N_Si near the SiO2/Si(001) interface, 8.9 Å on the Si side of interface 1, site bonded to 4 Si atoms
functional: HSE
remark: one site in one model; this method missed its lab check
+1/0 trap level above the silicon valence band edge: 0.44 eV
(+1/0) charge transition level below the CBM of Si: 0.69 eV
ε(+1/0) − E_VBM, a-SiO2: 4.06 eV
trap level (+1/0) below EC of a-SiO2: 3.41 eV
0/-1 trap level above the silicon valence band edge: 0.92 eV
(0/-1) charge transition level below the CBM of Si: 0.21 eV

interstitial Cl near the interface of Si4O5N2 on Si(001), 0.1 Å into the Si from interface 2, bonded to 1 Si at charge +1, bonded to 1 Si at charge -1
functional: r²SCAN
remark: one site in one model; includes a wider rearrangement of the stack; the defect moves or rebonds away from this site; not converged with the cell's size; the same calculation in HSE06 missed its lab check
+1/-1 trap level above the silicon valence band edge: 0.47 eV